ordered Si0.5Sn0.5 (P3m1), neutral antisite Si on the Sn sublattice (next to 4 Sn), 24-atom cell, Si-rich / PBE (remark: doubtful: it includes the strain energy of another functional's geometry) / defect formation energy 0.10 eV
CdZnSe2 (P-4m2), neutral Se vacancy, 32-atom cell, from the pure elements / LDA (remark: doubtful: it includes the strain energy of another functional's geometry) / defect formation energy 2.88 eV
cubic boron monoarsenide, neutral antisite B on the As sublattice, 32-atom cell, As-rich / PBE / defect formation energy 2.50 eV
NbWSTe3 (P3m1), neutral W vacancy defect, 24-atom cell, from the pure elements / rev-vdW-DF2 / defect formation energy 2.98 eV
ordered WGe0.5Si1.5 (P2/m), neutral antisite Ge on the Si sublattice (next to 1 Ge, 4 Si and 5 W), 24-atom cell, from the pure elements / r²SCAN / defect formation energy 0.76 eV
ordered GaP0.5As0.5 (Pm), neutral Ga vacancy defect (site 6 of 6), 24-atom cell, from the pure elements / r2SCAN+D3(BJ)-ATM (remark: doubtful) / defect formation energy 4.29 eV
Ti4InC2Sb (P-6m2), neutral Ti-on-Sb antisite, 32-atom cell, from the pure elements / optB88-vdW (remark: doubtful: it includes the strain energy of another functional's geometry) / defect formation energy 0.71 eV
InCu7O4 (C2/m), neutral O vacancy (3-fold site), 24-atom cell, from the pure elements / LDA (remark: doubtful: it includes the strain energy of another functional's geometry) / defect formation energy 2.79 eV
Mg2ZnO3 (Immm), neutral interstitial Li, 30-atom cell, from the pure elements / PBE / defect formation energy 3.14 eV
Al2Ga2PAs3 (Pm), neutral Al vacancy defect (next to 4 As), 32-atom cell, from the pure elements / r²SCAN (remark: doubtful: it includes the strain energy of another functional's geometry) / defect formation energy 4.46 eV
wurtzite magnesium monoxide, neutral interstitial H, 48-atom cell, O-rich / PBEsol / defect formation energy 2.48 eV
In2AlAs3 (Cm), neutral antisite In on the Al sublattice, 30-atom cell, from the pure elements / PBE / defect formation energy 0.53 eV
C15 CaAl2 (Fd-3m), neutral antisite Al on the Ca sublattice, 24-atom cell, Al-rich / PBEsol+D3(BJ) (remark: doubtful: it includes the strain energy of another functional's geometry) / defect formation energy 0.96 eV
CuMnSb (I-4m2), neutral antisite Mn on the Sb sublattice, 24-atom cell, from the pure elements / PBEsol / defect formation energy 2.07 eV
ordered AlSe0.5S0.5 (R3m), neutral antisite Se on the S sublattice (site 2 of 2), 32-atom cell, from the pure elements / PBE+D3 (remark: doubtful: it includes the strain energy of another functional's geometry) / defect formation energy 0.48 eV
α-ditantalum carbide (P-3m1), neutral C vacancy defect, 27-atom cell, C-rich / LDA (remark: doubtful: it includes the strain energy of another functional's geometry) / defect formation energy 3.24 eV
ZrMoN2 (P-6m2), neutral antisite Mo on the Zr sublattice, 32-atom cell, from the pure elements / MACE-MPA-0 (machine-learned potential) / defect formation energy 2.14 eV
MgZn2O3 (P3m1), neutral Zn interstitial, 36-atom cell, from the pure elements / PW91 (remark: doubtful: it includes the strain energy of another functional's geometry) / defect formation energy 3.81 eV
Zr2Nb3CN4 (Cm), neutral N vacancy defect (site 3 of 4), 30-atom cell, from the pure elements / PBEsol / defect formation energy 2.62 eV
ordered PbBr0.5I1.5 (P3m1), neutral Br vacancy defect, 24-atom cell, from the pure elements / PBE+D3(BJ) / defect formation energy 3.01 eV
Na2AuAs (Cmcm), neutral Na vacancy defect, 32-atom cell, from the pure elements / PBE / defect formation energy 1.61 eV
rutile-type cobaltous fluoride, neutral F vacancy defect, under -1.6% of biaxial strain in the (001) plane, 24-atom cell, F-rich / PW91 (remark: doubtful: it includes the strain energy of another functional's geometry) / defect formation energy 4.86 eV
Ti2MoWH2 (Cm), neutral antisite W on the Mo sublattice, 24-atom cell, from the pure elements / PBEsol / defect formation energy 0.11 eV
Al8Se5S3 (P3m1), neutral Se vacancy (site 5 of 5), 48-atom cell, from the pure elements / PET-OMat-S+D3(BJ) (machine-learned potential) / defect formation energy 3.09 eV